Relaxed structures from a DFT study of the Mo vacancy on Si-terminated C11b MoSi2(112)

They can include metastable forms and reference structures, such as a clean host or a free molecule. Learned potentials proposed many of the starting structures, and made any amorphous part.

A slab (Mo19Si50), relaxed in r2SCAN with the first 30 atoms held:
69
Lattice="4.5174 -9.056 0 9.0347 4.528 0 0 0 24" pbc="T T F"
Si 7.899 -6.792 6.5
Si 3.382 -2.264 6.5
Si 7.899 -2.264 6.5
Si 12.417 -2.264 6.5
Si 7.899 2.264 6.5
Si 6.745 -4.528 7.168
Si 11.262 -4.528 7.168
Si 2.228 0 7.168
Si 6.745 0 7.168
Si 11.262 0 7.168
Mo 5.631 -6.792 7.814
Mo 5.631 -2.264 7.814
Mo 10.148 -2.264 7.814
Mo 5.631 2.264 7.814
Mo 10.148 2.264 7.814
Si 4.516 -4.528 8.459
Si 9.034 -4.528 8.459
Si -0.001 0 8.459
Si 4.516 0 8.459
Si 9.034 0 8.459
Si 7.88 -6.792 9.128
Si 3.362 -2.264 9.128
Si 7.88 -2.264 9.128
Si 12.397 -2.264 9.128
Si 7.88 2.264 9.128
Mo 6.765 -4.528 9.773
Mo 11.283 -4.528 9.773
Mo 2.248 0 9.773
Mo 6.765 0 9.773
Mo 11.283 0 9.773
Si 5.625 -6.798 10.41
Si 5.635 -2.266 10.411
Si 10.144 -2.27 10.401
Si 5.619 2.259 10.399
Si 10.146 2.271 10.373
Si 4.515 -9.046 11.14
Si 4.495 -4.511 11.093
Si 9.029 -4.535 11.102
Si 4.483 -0.003 11.094
Si 9.007 -0.015 11.087
Mo 7.888 -6.789 11.715
Mo 3.369 -2.259 11.706
Mo 7.888 -2.278 11.723
Mo 12.4 -2.248 11.735
Mo 7.895 2.257 11.757
Si 6.736 -4.554 12.316
Si 11.32 -4.532 12.312
Si 6.725 -0.048 12.31
Si 11.259 0.044 12.299
Si 2.266 0.02 12.447
Si 10.142 2.295 12.968
Si 10.13 -2.268 13.123
Si 5.583 2.283 13.116
Si 5.63 -6.762 13.188
Si 5.651 -2.268 13.198
Mo 4.436 -4.492 13.634
Mo 8.997 -4.53 13.636
Mo 4.518 -0.005 13.626
Mo 8.984 -0.009 13.619
Si 3.455 -6.919 14.3
Si 7.85 -6.885 14.324
Si 3.349 -2.167 14.309
Si 7.919 -2.209 14.308
Si 8.034 2.466 14.373
Si 11.274 -4.471 14.722
Si 6.683 -4.273 14.738
Si 11.221 -0.176 14.718
Si 6.689 0.327 14.707
Si 10.16 1.969 15.406

A slab (Mo19Si50), relaxed in r2SCAN with the first 30 atoms held:
69
Lattice="4.5174 -9.056 0 9.0347 4.528 0 0 0 24" pbc="T T F"
Si 7.899 -6.792 6.5
Si 3.382 -2.264 6.5
Si 7.899 -2.264 6.5
Si 12.417 -2.264 6.5
Si 7.899 2.264 6.5
Si 6.745 -4.528 7.168
Si 11.262 -4.528 7.168
Si 2.228 0 7.168
Si 6.745 0 7.168
Si 11.262 0 7.168
Mo 5.631 -6.792 7.814
Mo 5.631 -2.264 7.814
Mo 10.148 -2.264 7.814
Mo 5.631 2.264 7.814
Mo 10.148 2.264 7.814
Si 4.516 -4.528 8.459
Si 9.034 -4.528 8.459
Si -0.001 0 8.459
Si 4.516 0 8.459
Si 9.034 0 8.459
Si 7.88 -6.792 9.128
Si 3.362 -2.264 9.128
Si 7.88 -2.264 9.128
Si 12.397 -2.264 9.128
Si 7.88 2.264 9.128
Mo 6.765 -4.528 9.773
Mo 11.283 -4.528 9.773
Mo 2.248 0 9.773
Mo 6.765 0 9.773
Mo 11.283 0 9.773
Si 5.628 -6.796 10.367
Si 5.624 -2.258 10.401
Si 10.14 -2.266 10.393
Si 5.631 2.263 10.399
Si 10.151 2.277 10.413
Si 4.516 -9.053 11.127
Si 4.497 -4.506 11.088
Si 9.027 -4.542 11.104
Si 4.483 0.002 11.091
Si 9.007 -0.009 11.091
Mo 7.894 -6.789 11.713
Mo 3.366 -2.253 11.701
Mo 7.88 -2.283 11.744
Mo 12.418 -2.262 11.747
Mo 7.892 2.26 11.741
Si 6.747 -4.551 12.304
Si 11.326 -4.505 12.315
Si 2.218 -4.446 12.313
Si 6.73 -0.009 12.319
Si 2.268 -0.016 12.452
Si 5.618 -6.779 12.97
Si 10.114 -2.322 13.07
Si 5.614 2.254 13.097
Si 5.625 -2.274 13.188
Si 10.159 2.264 13.163
Mo 8.985 -4.563 13.649
Mo 4.463 -4.501 13.626
Mo 8.981 -0.051 13.622
Mo 4.52 0.006 13.627
Si 7.839 -6.905 14.325
Si 7.926 -2.265 14.317
Si 3.349 -2.163 14.305
Si 7.972 2.197 14.31
Si 12.551 -2.617 14.359
Si 11.219 -0.55 14.643
Si 11.254 -4.836 14.72
Si 6.691 -4.374 14.734
Si 6.684 -0.122 14.763
Si 5.605 -6.507 15.412

A slab (Mo19Si50), relaxed in r2SCAN with the first 30 atoms held:
69
Lattice="4.5174 -9.056 0 9.0347 4.528 0 0 0 24" pbc="T T F"
Si 7.899 -6.792 6.5
Si 3.382 -2.264 6.5
Si 7.899 -2.264 6.5
Si 12.417 -2.264 6.5
Si 7.899 2.264 6.5
Si 6.745 -4.528 7.168
Si 11.262 -4.528 7.168
Si 2.228 0 7.168
Si 6.745 0 7.168
Si 11.262 0 7.168
Mo 5.631 -6.792 7.814
Mo 5.631 -2.264 7.814
Mo 10.148 -2.264 7.814
Mo 5.631 2.264 7.814
Mo 10.148 2.264 7.814
Si 4.516 -4.528 8.459
Si 9.034 -4.528 8.459
Si -0.001 0 8.459
Si 4.516 0 8.459
Si 9.034 0 8.459
Si 7.88 -6.792 9.128
Si 3.362 -2.264 9.128
Si 7.88 -2.264 9.128
Si 12.397 -2.264 9.128
Si 7.88 2.264 9.128
Mo 6.765 -4.528 9.773
Mo 11.283 -4.528 9.773
Mo 2.248 0 9.773
Mo 6.765 0 9.773
Mo 11.283 0 9.773
Si 5.625 -6.798 10.37
Si 5.626 -2.261 10.412
Si 10.134 -2.274 10.395
Si 5.632 2.257 10.4
Si 10.152 2.272 10.411
Si 4.493 -4.505 11.084
Si 9.034 -4.539 11.101
Si 4.482 0.003 11.099
Si 9.007 -0.003 11.092
Si 9.035 4.52 11.133
Mo 7.89 -6.786 11.711
Mo 3.367 -2.255 11.724
Mo 7.881 -2.273 11.742
Mo 12.409 -2.253 11.748
Mo 7.89 2.253 11.712
Si 6.743 -4.545 12.299
Si 11.335 -4.538 12.326
Si 6.724 -0.04 12.311
Si 11.254 0.015 12.31
Si 2.265 0.002 12.447
Si 5.625 -6.798 12.979
Si 10.115 -2.244 13.103
Si 5.634 2.3 13.091
Si 5.621 -2.253 13.228
Si 10.129 2.285 13.157
Mo 4.449 -4.519 13.619
Mo 8.993 -4.544 13.632
Mo 4.517 0.023 13.633
Mo 8.978 -0.006 13.638
Si 7.899 -6.842 14.331
Si 7.936 -2.203 14.316
Si 3.32 -2.098 14.335
Si 8.011 2.552 14.284
Si 3.499 -6.872 14.36
Si 11.225 -4.408 14.744
Si 2.182 -4.337 14.721
Si 6.705 -4.311 14.72
Si 6.698 0.45 14.692
Si 5.644 -6.463 15.407

A slab (Mo19Si50), relaxed in r2SCAN with the first 30 atoms held:
69
Lattice="4.5174 -9.056 0 9.0347 4.528 0 0 0 24" pbc="T T F"
Si 7.899 -6.792 6.5
Si 3.382 -2.264 6.5
Si 7.899 -2.264 6.5
Si 12.417 -2.264 6.5
Si 7.899 2.264 6.5
Si 6.745 -4.528 7.168
Si 11.262 -4.528 7.168
Si 2.228 0 7.168
Si 6.745 0 7.168
Si 11.262 0 7.168
Mo 5.631 -6.792 7.814
Mo 5.631 -2.264 7.814
Mo 10.148 -2.264 7.814
Mo 5.631 2.264 7.814
Mo 10.148 2.264 7.814
Si 4.516 -4.528 8.459
Si 9.034 -4.528 8.459
Si -0.001 0 8.459
Si 4.516 0 8.459
Si 9.034 0 8.459
Si 7.88 -6.792 9.128
Si 3.362 -2.264 9.128
Si 7.88 -2.264 9.128
Si 12.397 -2.264 9.128
Si 7.88 2.264 9.128
Mo 6.765 -4.528 9.773
Mo 11.283 -4.528 9.773
Mo 2.248 0 9.773
Mo 6.765 0 9.773
Mo 11.283 0 9.773
Si 5.636 -6.794 10.382
Si 5.635 -2.251 10.408
Si 10.137 -2.266 10.402
Si 5.631 2.26 10.415
Si 10.159 2.255 10.396
Si 13.513 -4.532 10.947
Si 4.493 -4.495 11.073
Si 8.978 -4.534 11.071
Si 4.506 0.006 11.1
Si 9.012 -0.01 11.093
Mo 7.855 -6.807 11.732
Mo 7.887 -2.254 11.737
Mo 3.351 -2.243 11.716
Mo 7.912 2.284 11.717
Mo 12.434 -2.293 11.781
Si 6.76 -4.504 12.318
Si 11.158 -4.539 12.33
Si 11.265 -0.044 12.338
Si 6.733 0.065 12.34
Si 2.301 -0.014 12.411
Si 5.632 -6.651 13.016
Si 10.206 2.124 13.119
Si 10.181 -2.326 13.217
Si 5.633 -2.236 13.157
Si 5.683 2.335 13.28
Si 8.949 4.351 13.389
Mo 4.475 -4.465 13.59
Mo 8.898 -4.546 13.587
Mo 8.994 -0.005 13.636
Mo 4.521 0.028 13.651
Si 7.865 -6.857 14.334
Si 7.973 -2.274 14.309
Si 3.337 -2.123 14.338
Si 7.927 2.256 14.357
Si 3.36 -6.585 14.506
Si 2.188 -4.329 14.814
Si 6.676 -4.315 14.78
Si 6.674 -0.293 14.787
Si 5.585 -6.398 15.458

A slab (Mo19Si50), relaxed in r2SCAN with the first 30 atoms held:
69
Lattice="4.5174 -9.056 0 9.0347 4.528 0 0 0 24" pbc="T T F"
Si 7.899 -6.792 6.5
Si 3.382 -2.264 6.5
Si 7.899 -2.264 6.5
Si 12.417 -2.264 6.5
Si 7.899 2.264 6.5
Si 6.745 -4.528 7.168
Si 11.262 -4.528 7.168
Si 2.228 0 7.168
Si 6.745 0 7.168
Si 11.262 0 7.168
Mo 5.631 -6.792 7.814
Mo 5.631 -2.264 7.814
Mo 10.148 -2.264 7.814
Mo 5.631 2.264 7.814
Mo 10.148 2.264 7.814
Si 4.516 -4.528 8.459
Si 9.034 -4.528 8.459
Si -0.001 0 8.459
Si 4.516 0 8.459
Si 9.034 0 8.459
Si 7.88 -6.792 9.128
Si 3.362 -2.264 9.128
Si 7.88 -2.264 9.128
Si 12.397 -2.264 9.128
Si 7.88 2.264 9.128
Mo 6.765 -4.528 9.773
Mo 11.283 -4.528 9.773
Mo 2.248 0 9.773
Mo 6.765 0 9.773
Mo 11.283 0 9.773
Si 5.627 -6.785 10.41
Si 5.629 -2.256 10.418
Si 10.148 -2.264 10.401
Si 5.628 2.26 10.406
Si 10.15 2.257 10.414
Si 13.518 -4.531 10.981
Si 4.493 -4.508 11.091
Si 8.996 -4.536 11.073
Si 4.501 -0.004 11.098
Si 9.01 -0.006 11.087
Mo 7.871 -6.797 11.749
Mo 7.897 -2.273 11.732
Mo 3.345 -2.245 11.749
Mo 12.409 -2.249 11.726
Mo 7.888 2.241 11.723
Si 6.747 -4.493 12.324
Si 11.212 -4.532 12.282
Si 6.74 0.014 12.337
Si 11.268 -0.033 12.325
Si 2.308 0.002 12.397
Si 10.158 -2.263 13.12
Si 5.627 2.261 13.113
Si 5.635 -2.276 13.2
Si 10.178 2.193 13.231
Si 5.664 -6.7 13.263
Si 13.48 -4.517 13.39
Mo 4.467 -4.495 13.634
Mo 9.024 -4.538 13.617
Mo 8.994 -0.036 13.636
Mo 4.534 0.022 13.65
Si 3.48 -6.777 14.345
Si 7.937 -2.355 14.313
Si 8.017 2.241 14.331
Si 7.918 -6.872 14.392
Si 3.382 -2.131 14.399
Si 6.717 -4.737 14.762
Si 11.309 -4.57 14.77
Si 2.181 -4.235 14.758
Si 6.69 -0.335 14.771

A slab (Mo19Si50), relaxed in r2SCAN with the first 30 atoms held:
69
Lattice="4.5174 -9.056 0 9.0347 4.528 0 0 0 24" pbc="T T F"
Si 7.899 -6.792 6.5
Si 3.382 -2.264 6.5
Si 7.899 -2.264 6.5
Si 12.417 -2.264 6.5
Si 7.899 2.264 6.5
Si 6.745 -4.528 7.168
Si 11.262 -4.528 7.168
Si 2.228 0 7.168
Si 6.745 0 7.168
Si 11.262 0 7.168
Mo 5.631 -6.792 7.814
Mo 5.631 -2.264 7.814
Mo 10.148 -2.264 7.814
Mo 5.631 2.264 7.814
Mo 10.148 2.264 7.814
Si 4.516 -4.528 8.459
Si 9.034 -4.528 8.459
Si -0.001 0 8.459
Si 4.516 0 8.459
Si 9.034 0 8.459
Si 7.88 -6.792 9.128
Si 3.362 -2.264 9.128
Si 7.88 -2.264 9.128
Si 12.397 -2.264 9.128
Si 7.88 2.264 9.128
Mo 6.765 -4.528 9.773
Mo 11.283 -4.528 9.773
Mo 2.248 0 9.773
Mo 6.765 0 9.773
Mo 11.283 0 9.773
Si 5.632 -6.79 10.395
Si 5.625 -2.27 10.401
Si 10.142 -2.263 10.395
Si 5.628 2.263 10.402
Si 10.151 2.255 10.413
Si 4.514 -4.53 11.105
Si 9.003 -4.527 11.097
Si 13.537 -4.531 11.083
Si 4.493 -0.007 11.095
Si 9.017 0.01 11.09
Mo 7.89 -6.798 11.721
Mo 3.373 -2.273 11.737
Mo 12.414 -2.267 11.716
Mo 7.892 -2.241 11.708
Mo 7.878 2.272 11.743
Si 6.81 -4.519 12.313
Si 11.315 -4.526 12.321
Si 2.222 -0.045 12.311
Si 6.741 -0.003 12.319
Si 11.265 -0.036 12.33
Si 5.662 -6.76 13.107
Si 10.122 -2.279 13.103
Si 5.618 -2.233 13.143
Si 5.598 2.257 13.141
Si 10.157 2.259 13.205
Mo 4.484 -4.528 13.639
Mo 13.521 -4.526 13.615
Mo 4.453 0.008 13.64
Mo 8.978 -0.029 13.635
Si 3.479 -6.767 14.292
Si 8.01 -6.578 14.338
Si 3.418 -2.201 14.326
Si 7.854 -2.246 14.298
Si 7.89 2.342 14.337
Si 6.8 -4.407 14.709
Si 11 -4.173 14.694
Si 2.154 0.38 14.704
Si 2.156 -4.202 14.755
Si 6.686 0.225 14.757

A slab (Mo19Si50), relaxed in r2SCAN with the first 30 atoms held:
69
Lattice="4.5174 -9.056 0 9.0347 4.528 0 0 0 24" pbc="T T F"
Si 7.899 -6.792 6.5
Si 3.382 -2.264 6.5
Si 7.899 -2.264 6.5
Si 12.417 -2.264 6.5
Si 7.899 2.264 6.5
Si 6.745 -4.528 7.168
Si 11.262 -4.528 7.168
Si 2.228 0 7.168
Si 6.745 0 7.168
Si 11.262 0 7.168
Mo 5.631 -6.792 7.814
Mo 5.631 -2.264 7.814
Mo 10.148 -2.264 7.814
Mo 5.631 2.264 7.814
Mo 10.148 2.264 7.814
Si 4.516 -4.528 8.459
Si 9.034 -4.528 8.459
Si -0.001 0 8.459
Si 4.516 0 8.459
Si 9.034 0 8.459
Si 7.88 -6.792 9.128
Si 3.362 -2.264 9.128
Si 7.88 -2.264 9.128
Si 12.397 -2.264 9.128
Si 7.88 2.264 9.128
Mo 6.765 -4.528 9.773
Mo 11.283 -4.528 9.773
Mo 2.248 0 9.773
Mo 6.765 0 9.773
Mo 11.283 0 9.773
Si 5.622 -6.787 10.387
Si 5.619 -2.269 10.389
Si 10.14 -2.267 10.376
Si 5.624 2.255 10.39
Si 10.157 2.26 10.409
Si 4.512 -4.535 11.112
Si 9.007 -4.527 11.118
Si 13.539 -4.533 11.092
Si 4.494 -0.004 11.086
Si 9.02 0.018 11.078
Mo 7.882 -6.801 11.705
Mo 3.374 -2.264 11.735
Mo 7.888 -2.23 11.698
Mo 7.892 2.268 11.735
Mo 12.381 -2.287 11.824
Si 11.278 -4.637 12.265
Si 6.81 -4.506 12.317
Si 2.233 -0.035 12.31
Si 6.737 0.014 12.317
Si 11.283 -0.009 12.35
Si 5.712 -6.751 13.049
Si 10.019 -2.149 13.012
Si 5.634 -2.204 13.136
Si 1.131 -2.242 13.183
Si 5.598 2.268 13.153
Mo 4.532 -9.039 13.632
Mo 4.521 -4.477 13.643
Mo 4.457 0.017 13.627
Mo 8.97 0.02 13.632
Si 8.034 -6.534 14.326
Si 3.452 -2.183 14.326
Si 7.813 -2.161 14.303
Si 7.913 2.362 14.347
Si 11.148 -3.696 14.401
Si 3.815 -6.648 14.495
Si 6.835 -4.341 14.716
Si 2.201 0.357 14.713
Si 2.138 -4.117 14.765
Si 6.684 0.279 14.771

A slab (Mo19Si50), relaxed in r2SCAN with the first 30 atoms held:
69
Lattice="4.5174 -9.056 0 9.0347 4.528 0 0 0 24" pbc="T T F"
Si 7.899 -6.792 6.5
Si 3.382 -2.264 6.5
Si 7.899 -2.264 6.5
Si 12.417 -2.264 6.5
Si 7.899 2.264 6.5
Si 6.745 -4.528 7.168
Si 11.262 -4.528 7.168
Si 2.228 0 7.168
Si 6.745 0 7.168
Si 11.262 0 7.168
Mo 5.631 -6.792 7.814
Mo 5.631 -2.264 7.814
Mo 10.148 -2.264 7.814
Mo 5.631 2.264 7.814
Mo 10.148 2.264 7.814
Si 4.516 -4.528 8.459
Si 9.034 -4.528 8.459
Si -0.001 0 8.459
Si 4.516 0 8.459
Si 9.034 0 8.459
Si 7.88 -6.792 9.128
Si 3.362 -2.264 9.128
Si 7.88 -2.264 9.128
Si 12.397 -2.264 9.128
Si 7.88 2.264 9.128
Mo 6.765 -4.528 9.773
Mo 11.283 -4.528 9.773
Mo 2.248 0 9.773
Mo 6.765 0 9.773
Mo 11.283 0 9.773
Si 5.628 -6.794 10.422
Si 5.618 -2.265 10.385
Si 10.155 -2.259 10.381
Si 5.645 2.253 10.415
Si 10.146 2.268 10.395
Si 4.481 -4.527 11.086
Si 9.022 -4.546 11.082
Si 13.536 -4.529 11.104
Si 4.498 0.017 11.095
Si 9.018 0.002 11.084
Mo 7.889 -6.792 11.72
Mo 3.38 -2.257 11.708
Mo 7.872 -2.272 11.706
Mo 7.897 2.243 11.736
Mo 12.405 -2.233 11.796
Si 11.275 -4.613 12.327
Si 6.802 -4.532 12.3
Si 2.253 -4.421 12.282
Si 2.228 0.023 12.32
Si 6.746 -0.021 12.327
Si 10 -2.294 12.97
Si 5.615 -6.82 13.135
Si 1.138 -2.276 13.144
Si 5.61 -2.251 13.175
Si 5.673 2.269 13.251
Mo 8.996 -4.515 13.609
Mo 4.434 -0.013 13.647
Mo 9.039 -0.004 13.635
Mo 9.019 4.456 13.631
Si 7.931 -6.753 14.276
Si 3.421 -2.318 14.287
Si 7.836 -2.307 14.319
Si 11.653 -1.237 14.282
Si 7.935 2.286 14.349
Si 11.306 -3.738 14.582
Si 6.473 -4.675 14.664
Si 2.152 -0.076 14.752
Si 6.696 0.202 14.753
Si 10.857 0.72 15.381

A slab (Mo19Si50), relaxed in r2SCAN with the first 30 atoms held:
69
Lattice="4.5174 -9.056 0 9.0347 4.528 0 0 0 24" pbc="T T F"
Si 7.899 -6.792 6.5
Si 3.382 -2.264 6.5
Si 7.899 -2.264 6.5
Si 12.417 -2.264 6.5
Si 7.899 2.264 6.5
Si 6.745 -4.528 7.168
Si 11.262 -4.528 7.168
Si 2.228 0 7.168
Si 6.745 0 7.168
Si 11.262 0 7.168
Mo 5.631 -6.792 7.814
Mo 5.631 -2.264 7.814
Mo 10.148 -2.264 7.814
Mo 5.631 2.264 7.814
Mo 10.148 2.264 7.814
Si 4.516 -4.528 8.459
Si 9.034 -4.528 8.459
Si -0.001 0 8.459
Si 4.516 0 8.459
Si 9.034 0 8.459
Si 7.88 -6.792 9.128
Si 3.362 -2.264 9.128
Si 7.88 -2.264 9.128
Si 12.397 -2.264 9.128
Si 7.88 2.264 9.128
Mo 6.765 -4.528 9.773
Mo 11.283 -4.528 9.773
Mo 2.248 0 9.773
Mo 6.765 0 9.773
Mo 11.283 0 9.773
Si 5.625 -6.791 10.395
Si 5.634 -2.273 10.413
Si 10.142 -2.27 10.401
Si 5.632 2.266 10.395
Si 10.145 2.263 10.402
Si 4.499 -4.518 11.09
Si 9.032 -4.53 11.104
Si 13.521 -4.527 11.096
Si 4.502 -0.003 11.083
Si 9.01 -0.007 11.094
Mo 7.897 -6.794 11.715
Mo 3.361 -2.255 11.743
Mo 7.891 -2.273 11.736
Mo 12.409 -2.241 11.708
Mo 7.89 2.258 11.721
Si 6.748 -4.564 12.33
Si 11.329 -4.519 12.314
Si 2.28 0.003 12.323
Si 6.74 -0.045 12.311
Si 11.259 -0.003 12.319
Si 5.607 -6.807 13.104
Si 10.134 -2.233 13.142
Si 5.659 2.297 13.104
Si 10.115 2.259 13.142
Si 5.64 -2.268 13.204
Mo 4.462 -4.557 13.635
Mo 9.002 -4.526 13.638
Mo 4.487 0.004 13.616
Mo 8.971 0.008 13.64
Si 7.995 -6.765 14.291
Si 3.375 -2.186 14.338
Si 7.935 -2.2 14.325
Si 12.37 -2.243 14.298
Si 8.014 2.484 14.335
Si 11.316 -4.403 14.709
Si 1.963 0.359 14.697
Si 6.673 0.385 14.702
Si 2.168 -4.297 14.756
Si 6.674 -4.202 14.755

A slab (Mo19Si50), relaxed in r2SCAN with the first 30 atoms held:
69
Lattice="4.5174 -9.056 0 9.0347 4.528 0 0 0 24" pbc="T T F"
Si 7.899 -6.792 6.5
Si 3.382 -2.264 6.5
Si 7.899 -2.264 6.5
Si 12.417 -2.264 6.5
Si 7.899 2.264 6.5
Si 6.745 -4.528 7.168
Si 11.262 -4.528 7.168
Si 2.228 0 7.168
Si 6.745 0 7.168
Si 11.262 0 7.168
Mo 5.631 -6.792 7.814
Mo 5.631 -2.264 7.814
Mo 10.148 -2.264 7.814
Mo 5.631 2.264 7.814
Mo 10.148 2.264 7.814
Si 4.516 -4.528 8.459
Si 9.034 -4.528 8.459
Si -0.001 0 8.459
Si 4.516 0 8.459
Si 9.034 0 8.459
Si 7.88 -6.792 9.128
Si 3.362 -2.264 9.128
Si 7.88 -2.264 9.128
Si 12.397 -2.264 9.128
Si 7.88 2.264 9.128
Mo 6.765 -4.528 9.773
Mo 11.283 -4.528 9.773
Mo 2.248 0 9.773
Mo 6.765 0 9.773
Mo 11.283 0 9.773
Si 10.138 -2.247 10.348
Si 5.645 -6.788 10.38
Si 5.622 -2.277 10.381
Si 5.636 2.273 10.427
Si 10.147 2.26 10.411
Si 4.512 -4.521 11.098
Si 8.979 -4.523 11.05
Si 0.036 0.008 11.107
Si 4.486 -0.025 11.075
Si 9.008 0.017 11.081
Mo 3.397 -6.758 11.664
Mo 3.379 -2.292 11.686
Mo 7.903 -6.782 11.778
Mo 7.885 -2.286 11.753
Mo 7.891 2.283 11.769
Si 11.453 -4.439 12.248
Si 6.733 -0.006 12.335
Si 11.235 0.061 12.35
Si 6.802 -4.562 12.387
Si 2.248 -0.094 12.427
Si 5.555 -6.753 13.049
Si 10.098 -2.303 12.954
Si 5.577 -2.333 13.066
Si 5.618 2.148 13.068
Si 10.167 2.253 13.161
Mo 4.516 -0.122 13.585
Mo 8.946 -0.005 13.595
Mo 4.396 -4.569 13.672
Si 12.359 -2.83 14.142
Si 8.478 -5.49 14.219
Si 3.358 -2.246 14.308
Si 7.302 -7.585 14.369
Si 7.963 -2.271 14.432
Mo 10.981 -5.024 14.451
Si 7.991 2.131 14.468
Si 11.119 -0.676 14.766
Si 6.667 -0.181 14.769
Si 6.505 -4.154 14.862
Si 10.105 -2.833 15.419

A slab (Mo19Si50), relaxed in r2SCAN with the first 30 atoms held:
69
Lattice="4.5174 -9.056 0 9.0347 4.528 0 0 0 24" pbc="T T F"
Si 7.899 -6.792 6.5
Si 3.382 -2.264 6.5
Si 7.899 -2.264 6.5
Si 12.417 -2.264 6.5
Si 7.899 2.264 6.5
Si 6.745 -4.528 7.168
Si 11.262 -4.528 7.168
Si 2.228 0 7.168
Si 6.745 0 7.168
Si 11.262 0 7.168
Mo 5.631 -6.792 7.814
Mo 5.631 -2.264 7.814
Mo 10.148 -2.264 7.814
Mo 5.631 2.264 7.814
Mo 10.148 2.264 7.814
Si 4.516 -4.528 8.459
Si 9.034 -4.528 8.459
Si -0.001 0 8.459
Si 4.516 0 8.459
Si 9.034 0 8.459
Si 7.88 -6.792 9.128
Si 3.362 -2.264 9.128
Si 7.88 -2.264 9.128
Si 12.397 -2.264 9.128
Si 7.88 2.264 9.128
Mo 6.765 -4.528 9.773
Mo 11.283 -4.528 9.773
Mo 2.248 0 9.773
Mo 6.765 0 9.773
Mo 11.283 0 9.773
Si 5.631 -6.794 10.406
Si 5.638 -2.272 10.372
Si 10.142 -2.262 10.431
Si 5.636 2.271 10.382
Si 10.136 2.258 10.392
Si 4.52 -9.048 11.099
Si 4.497 -4.538 11.091
Si 8.996 -4.522 11.112
Si 4.499 -0.016 11.076
Si 9.018 0.007 11.093
Mo 7.912 -6.796 11.727
Mo 3.349 -2.273 11.703
Mo 12.412 -2.26 11.73
Mo 7.889 2.294 11.714
Mo 7.871 -2.271 11.789
Si 6.804 -4.619 12.325
Si 11.333 -4.53 12.273
Si 2.243 -0.02 12.343
Si 11.262 -0.022 12.339
Si 6.747 0.114 12.34
Si 5.492 -2.25 12.91
Si 5.62 2.252 13.056
Si 5.701 -6.744 13.19
Si 1.141 -2.241 13.203
Si 10.104 -2.245 13.161
Mo 4.452 -4.506 13.624
Mo 13.509 -4.527 13.637
Mo 4.486 -0.044 13.586
Mo 9.005 0.064 13.61
Si 3.514 -6.763 14.284
Si 3.369 -2.195 14.312
Si 8.047 -6.774 14.412
Si 6.818 -3.521 14.424
Si 7.938 2.276 14.368
Si 6.923 -1.065 14.46
Si 10.946 -4.146 14.555
Si 2.127 -4.242 14.757
Si 2.193 0.209 14.778
Si 5.669 2.787 15.449

A slab (Mo31Si80), relaxed in r2SCAN with the first 48 atoms held:
111
Lattice="9.0347 -9.056 0 9.0347 9.056 0 0 0 24" pbc="T T F"
Si 7.899 -6.792 6.5
Si 3.382 -2.264 6.5
Si 7.899 -2.264 6.5
Si 12.416 -2.264 6.5
Si 3.382 2.264 6.5
Si 7.899 2.264 6.5
Si 12.416 2.264 6.5
Si 7.899 6.792 6.5
Si 6.745 -4.528 7.168
Si 11.262 -4.528 7.168
Si 2.228 0 7.168
Si 6.745 0 7.168
Si 11.262 0 7.168
Si 15.78 0 7.168
Si 6.745 4.528 7.168
Si 11.262 4.528 7.168
Mo 10.148 -6.792 7.814
Mo 5.631 -2.264 7.814
Mo 10.148 -2.264 7.814
Mo 14.665 -2.264 7.814
Mo 5.631 2.264 7.814
Mo 10.148 2.264 7.814
Mo 14.665 2.264 7.814
Mo 10.148 6.792 7.814
Si 4.516 -4.528 8.459
Si 9.034 -4.528 8.459
Si -0.001 0 8.459
Si 4.516 0 8.459
Si 9.034 0 8.459
Si 13.551 0 8.459
Si 4.516 4.528 8.459
Si 9.034 4.528 8.459
Si 7.88 -6.792 9.128
Si 3.362 -2.264 9.128
Si 7.88 -2.264 9.128
Si 12.397 -2.264 9.128
Si 3.362 2.264 9.128
Si 7.88 2.264 9.128
Si 12.397 2.264 9.128
Si 7.88 6.792 9.128
Mo 6.765 -4.528 9.773
Mo 11.283 -4.528 9.773
Mo 2.248 0 9.773
Mo 6.765 0 9.773
Mo 11.283 0 9.773
Mo 15.8 0 9.773
Mo 6.765 4.528 9.773
Mo 11.283 4.528 9.773
Si 10.149 -6.798 10.373
Si 5.633 -2.251 10.422
Si 10.149 -2.259 10.41
Si 14.659 -2.268 10.405
Si 5.638 2.26 10.416
Si 10.147 2.26 10.41
Si 14.658 2.265 10.394
Si 10.152 6.794 10.408
Si 9.015 -4.508 11.082
Si 13.524 -4.542 11.089
Si 4.485 0 11.097
Si 9.01 0.005 11.093
Si 13.546 -0.007 11.105
Si 18.064 -0.003 11.128
Si 9.011 4.519 11.091
Si 13.525 4.542 11.096
Mo 3.372 -2.27 11.723
Mo 7.89 -2.251 11.727
Mo 12.405 -2.271 11.747
Mo 3.369 2.268 11.713
Mo 7.889 2.256 11.733
Mo 12.413 2.266 11.728
Mo 7.885 6.776 11.722
Mo 7.9 -6.787 11.761
Si 11.261 -4.551 12.304
Si 6.737 -4.455 12.301
Si 6.728 0.01 12.318
Si 11.265 -0.01 12.311
Si 15.836 0.011 12.305
Si 6.734 4.522 12.318
Si 11.25 4.507 12.312
Si 2.268 -0.01 12.452
Si 10.145 -6.785 12.979
Si 14.627 2.242 13.083
Si 10.14 6.816 13.115
Si 5.626 -2.275 13.235
Si 10.155 -2.256 13.195
Si 14.657 -2.301 13.16
Si 5.646 2.26 13.176
Si 10.162 2.278 13.209
Mo 13.482 -4.551 13.637
Mo 8.987 -4.517 13.606
Mo 4.509 0.024 13.627
Mo 8.989 -0.01 13.639
Mo 13.532 0.001 13.639
Mo 8.968 4.52 13.636
Mo 13.496 4.521 13.642
Si 7.911 -2.33 14.312
Si 12.422 -2.2 14.326
Si 3.322 -2.074 14.349
Si 3.34 2.176 14.321
Si 7.914 2.201 14.306
Si 12.426 2.312 14.318
Si 7.938 6.785 14.306
Si 8.043 -7.053 14.387
Si 6.693 -4.977 14.654
Si 11.206 -4.308 14.734
Si 15.817 -0.194 14.706
Si 11.208 0.226 14.737
Si 6.657 4.265 14.75
Si 11.19 4.885 14.719
Si 6.67 -0.274 14.76
Si 10.151 -6.461 15.422
